surface dissociation step CH3Cl* + * → CH3* + Cl* on N/Ti-terminated TiN(100) by harmonic transition-state theory on RPBE//rev-vdW-DF2 (remark: a structure isn't fully relaxed; the reactant is unbound in this method, so this means little) -> decadic logarithm of the forward rate coefficient in s⁻¹ at 200 °C 10.3, decadic logarithm of the forward rate coefficient in s⁻¹ at 300 °C 10.9, decadic logarithm of the forward rate coefficient in s⁻¹ at 400 °C 11.4
elementary step cyclo[CH(SiI3)CHCHCHCH]* → cyclo[CH(SiI2)CHCHCHCH]* + I* on the Ni/Si-terminated NiSi(111) surface by rev-vdW-DF2 (remark: not checked against measurements) -> reaction energy with each species adsorbed separately -1.58 eV
InGaZnO4 (R3m) with Ti on 11.1% of the In sites (1.4×10²¹ cm⁻³), crystal with Ga and Zn in separate layers, periodic array of neutral dopants, at the undoped r2SCAN lattice, no spin-orbit coupling by r2SCAN meta-GGA (remark: not checked against measurements; its carriers are neither clearly free nor bound) -> mean energy of the lowest majority-spin Ti d level in the conduction band (above the valence band edge) 2.61 eV, bottom of the lowest majority-spin Ti d level in the conduction band (above the valence band edge) 2.46 eV, top of the lowest majority-spin Ti d level in the conduction band (above the valence band edge) 2.74 eV, filling fraction of the lowest majority-spin Ti d level resonant with the conduction band 68 %, share on Ti of the lowest majority-spin Ti d level in the conduction band 76 %
the reaction AlH(N(CH3)2)2* → AlH(N(CH3)2)* + N(CH3)2* on Al-terminated RuAl(100) by harmonic transition-state theory on r²SCAN+rVV10//rev-vdW-DF2 (remark: the same calculation in rev-vdW-DF2 missed its lab check on barriers) -> decadic logarithm of the forward rate coefficient in s⁻¹ at 200 °C -2.4, decadic logarithm of the forward rate coefficient in s⁻¹ at 300 °C 0.4, decadic logarithm of the forward rate coefficient in s⁻¹ at 400 °C 2.4, log10 of the backward rate constant in site⁻¹ s⁻¹ at 300 °C and unit coverages 10.3, log10 of the reactive sticking probability at 300 °C 0.0
amorphous InGaZnO4 (cooled at 3 K/ps), O atom (bonded to 1 In and 2 Ga; 3.86 Å from the defect) at interstitial H (charge -1; as a hydroxyl; nearest metals In at 2.5 Å, Zn at 2.6 Å, In at 2.6 Å, Ga at 2.8 Å and Zn at 2.8 Å) by HSE06 on r²SCAN geometries (remark: such values missed their lab check; a learned potential made the glass; it may ionize in a larger cell; metals trap two of the electrons, and in HSE06 such forms are almost never as stable as charge +1) -> C_Q(¹⁷O) 4.08 MHz
silicon substituting for gallium together with added hydrogen near the amorphous HfO2/amorphous InGa3Zn2O8 interface, 3.0 Å into the amorphous InGa3Zn2O8 from interface 1 by r2SCAN meta-GGA (remark: one site in one model; shallow levels aren't counted) -> equilibrium charge state over the entire bandgap of amorphous InGa3Zn2O8 2 e
bare W(110), reaction Hf(MeCp)2Me(OMe) → Hf(MeCp)2(OMe)* + Me* (Hf(MeCp)2Me(OMe) = methoxo(methyl)bis(methylcyclopentadienyl)hafnium) at a full inhibitor layer of (dimethylamino)trimethylsilane (bound by SiMe3(NMe2) → SiC5H14N* + ½ H2; 2.0 per nm²), less one molecule per cell,, 1.48 nm² cell by optB88-vdW//r²SCAN+rVV10 (remark: not checked against measurements; from a constrained structure, not a true saddle) -> ETS relative to the separated reactants -1.28 eV, reaction barrier from the adsorbed state 0.34 eV, increase in TS energy caused by the inhibitor, relative to the uninhibited surface, each at its best site 1.13 eV
1 ML H(fcc)/Ru(0001), C atom (bonded to 3 H and N; one of 8 alike) of intact adsorbed Hf(NMe2)4, coverage 0.99 per nm² by r²SCAN on r²SCAN+rVV10 geometries (remark: partly dissociated, with a bond stretched by over 18%; a bond of the surface opens) -> Q_Bader of C (ground state) 0.42 e, C Bader charge (core-hole state, incl. hole charge) -0.75 e, change in adsorbate Bader electron population from the ground state to the core-hole state (overestimates electron transfer) 0.48, range (max − min) of C 1s shifts over like atoms in the initial-state approximation 0.43 eV
[WOF4(OH)]⁻ anion in water, octahedral, singlet by B3LYP-D4/C-PCM with 12 explicit outer waters -> mean W–F bond distance 1.954 Å, mean W–oxo bond distance 1.717 Å, average W–O(hydroxide) bond length 1.873 Å, total number of HBs donated to the outer solvating waters 1, number of hydrogen bonds donated to the solute by outer-shell water molecules 4
InP [F-43m], Ga on In's site at the antiphase boundary on (110), after sliding sideways from the ideal structure, charge 0 by r2SCAN meta-GGA (remark: not checked against measurements; the reference site may not be converged) -> segregation energy at the site closest to the fault plane (negative = bound) -0.049 eV
O vacancy near the amorphous Al2O3/amorphous In3GaZn2O8 interface, 6.7 Å into the amorphous In3GaZn2O8 from interface 2, total charge 0, reaction: the O vacancy + H2 → 2 H on its cations by RPBE + transition-state theory with a kT/h prefactor (remark: one path at one site in one model; an end point may not be fully relaxed; more than one step, with one saddle converged; not checked against measurements) -> log10 of the reverse-reaction rate per second with zero-point vibrational energy correction, 125 °C 6.3, log10 of the reverse-reaction rate per second with zero-point vibrational energy correction, 400 °C 9.2
Zn-doped tetragonal (P42/nmc) HfO2 with Zn on 9.38% of cation sites and compensating vacancies on 4.69% of O sites, stress-free, one quasi-random Hf29Zn3O61 cell by r2SCAN meta-GGA (remark: not checked against measurements; the tetragonal cell is distorted, and is tetragonal only on average) -> mean optical dielectric constant 4.61
AlH2Cp adsorbed on Al/Rh-terminated RhAl(110) by optB88-vdW//rev-vdW-DF2 (remark: the same calculation in rev-vdW-DF2 missed its lab check; some starts fell apart, so it may be short-lived) -> formation energy (against AlH2Cp(g)) -3.03 eV, reaction energy of formation from solid aluminum, gaseous CH4 and gaseous H2 3.38 eV
Si–Ge bond oxidation in SiH(GeH3)(OH)-GeH3 (SiGe cluster model) by aqueous H2O2, 3 further explicit waters, etchant at 1 mol/L, multistep oxidation by PBE0-D3(BJ)/SMD//B3LYP-D4 (remark: this method missed its lab check) -> ΔG(separated reactants → reactant complex) at 25 °C 20.3 kJ mol⁻¹, relative free energy ΔG of the adduct IM1 at 25 °C (separated reactants taken as zero) 73.3 kJ mol⁻¹, ΔG(IM2) relative to isolated reactants (adduct, T = 25 °C) 42.4 kJ mol⁻¹, Gibbs energy of the third transition state relative to the separated reactants (Ge-O forms, Si-Ge breaks, O-O breaks and H transfer, 25 °C) 77.8 kJ/mol, Gibbs free energy of the product complex relative to the separated reactants at 25 °C -419.2 kJ mol⁻¹
Hf(OMe)4 adsorbed on Si0.5Ge0.5(100)-(2×1), with one H on each dimer atom, coverage 0.82 per nm², reacted: its Hf on 1 Ge, 1 of its O on 1 Si, inserted into a surface bond, and in the surface 1 Ge-Si bond opened by r²SCAN+rVV10 (remark: not checked against measurements; one random arrangement of the alloy; counts from the monomer, though the vapour can be largely dimers; other products may be lower) -> ΔE_ads, reactive, from the gas phase (exothermic < 0) -0.62 eV
the gas-phase addition MoOF4 + NH3 → Mo(NH2)(OH)F4 by ωB97M-V//ωB97X-D3(BJ) (ωB97X-V for some structures) (remark: not checked against measurements) -> enthalpic barrier at 298 K from infinitely separated reactants along the singlet reaction path 147.8 kJ mol⁻¹
the (413) twin boundary in β-Sn by GGA-PBEsol (remark: not checked against measurements; a lower structure may exist; the work of separation may be too high; may depend on the cell's size) -> W_sep 0.94 J m-2
(001)-oriented Rh2 Si1 surface [Pnma, No. 62], outer planes as cut: Rh/Rh/Si/Rh at depths of 0.0/0.8/1.5/1.7 Å, axes: 5.5 × 3.9 × 7.4 Å by optB88-vdW//rev-vdW-DF2 (remark: not checked against measurements) -> WF 4.99 eV
deposition of MoSi2(s) from MoCl4(g) and 2 Si2H6(g), releasing 2 SiCl2(g) and 6 H2(g) by rev-vdW-DF2 (remark: this method missed its lab check, putting depositions too far uphill) -> reaction energy (electronic) -1.96 eV, reaction free energy at 200 °C with each gas at 1 bar -4.80 eV, reaction free energy at 300 °C with each gas at 1 bar -5.32 eV, reaction free energy at 400 °C with each gas at 1 bar -5.85 eV
a-Si3N4 slab terminated by NH2 (4.3 nm⁻²) and NH (4.3 nm⁻²), hexanethiol adsorbed, 1.16 nm² cell by optB88-vdW//r²SCAN+rVV10 (remark: not checked against measurements; one patch of a glass that a learned potential made; the slab has a lower form) -> adsorption energy of the intact molecule, negative when bound -1.03 eV
amorphous SiO2 on rutile SnO2(101), O atom (bonded to 3 Sn at 1.98 to 2.05 Å; 0.9 Å into the rutile SnO2 from the interface) in a stack by PBEsol ΔSCF on HSE06 geometries (remark: atoms' shifts narrowly missed their lab check; one small model of the interface) -> core-level O 1s binding-energy shift (relative to the mean line inside the rutile SnO2) -0.06 eV, initial-state part of the O 1s shift (relative to the mean line inside the rutile SnO2) -0.26 eV, final-state (screening) part of the O 1s shift (relative to the mean line inside the rutile SnO2) 0.20 eV
amorphous In-Ga-Zn oxide (In:Ga:Zn = 3:1:2), O atom (neighbours In at 2.06 Å (which has 5 O), In at 2.07 Å (4 O), In at 2.19 Å (6 O); 2.23 Å from the defect) at an O vacancy (charge +1; the missing O was bonded to 2 In and 1 Ga; nearest metals Ga at 1.7 Å, In at 2.1 Å, In at 2.4 Å, Ga at 3.4 Å and Zn at 3.5 Å) by r2SCAN meta-GGA (remark: not checked against measurements; a learned potential made the glass; this form is never the stable one in HSE06) -> ¹⁷O isotropic hfcc -43.7 MHz, smallest-magnitude principal value of the ¹⁷O hyperfine tensor -33.1 MHz, ¹⁷O hyperfine principal value (intermediate in magnitude) -33.3 MHz, ¹⁷O HFC tensor principal value of greatest magnitude -64.7 MHz
the aqueous equilibrium [WOF6]²⁻ + HF ⇌ [WF7(OH)]²⁻ by ωB97M-V/C-PCM//B3LYP-D4 with no outer waters (remark: not checked against measurements, and ωB97M-V/SMD's mean absolute error on binding constants is 8.1 log units) -> log_10 K (25 °C) -16.4
gas-phase dissociative ionization e⁻ + ZnCpCl → ZnCl⁺ + Cp + 2 e⁻ by r²SCAN-D4//ωB97X-D3(BJ) (remark: not checked against measurements) -> thermochemical threshold Eth(0 K) 11.88 eV